LAK with a full core hole on r²SCAN geometries run on amorphous In-Ga-Zn-O (In:Ga:Zn = 1:3:6), O atom (of those within 4 Å) whose 1s level changes most at an O vacancy (charge +2) (remark: such values missed their lab check; a learned potential made the glass; some sites aren't minima in HSE06; most sites include a lasting rearrangement of the glass) finished: shift of the centroid of the O K-edge absorption (relative to the same atom without the defect, mean over the 3 sites where it's bonded to 1 Ga and 2 Zn) = 0.06 eV, shift of the centroid of the O K-edge absorption (relative to the same atom without the defect, mean over the 6 sites where it's bonded to 1 Ga and 3 Zn) = -0.23 eV, shift of the centroid of the O K-edge absorption (relative to the same atom without the defect, mean over the 4 sites where it's bonded to 1 In, 1 Ga and 1 Zn) = -0.06 eV, shift of the centroid of the O K-edge absorption (relative to the same atom without the defect, mean over the 7 sites where it's bonded to 1 In, 1 Ga and 2 Zn) = -0.07 eV, shift of the centroid of the O K-edge absorption (relative to the same atom without the defect, mean over the 3 sites where it's bonded to 1 In and 3 Zn) = 0.08 eV, shift of the centroid of the O K-edge absorption (relative to the same atom without the defect, mean over the 3 sites where it's bonded to 4 Zn) = -0.15 eV
LAK with a full core hole on r²SCAN geometries run on amorphous In-Ga oxide (In:Ga = 1:5), hydroxyl's O at interstitial H (charge +1) (remark: such values missed their lab check; a learned potential made the glass; some sites include a lasting rearrangement of the glass) finished: shift of the centroid of the O K-edge absorption (relative to the same atom without the defect, mean over 32 sites) = 0.96 eV, shift of the centroid of the O K-edge absorption (relative to the same atom without the defect, lowest of 32 sites) = 0.57 eV, shift of the centroid of the O K-edge absorption (relative to the same atom without the defect, highest of 32 sites) = 1.53 eV, scatter (1σ) of the shift of the centroid of the O K-edge absorption (over 32 sites) = 0.24 eV, shift of the centroid of the O K-edge absorption (relative to the same atom without the defect, mean over the 14 sites where it's bonded to 2 Ga) = 1.00 eV, shift of the centroid of the O K-edge absorption (relative to the same atom without the defect, mean over the 5 sites where it's bonded to 2 In and 1 Ga) = 0.89 eV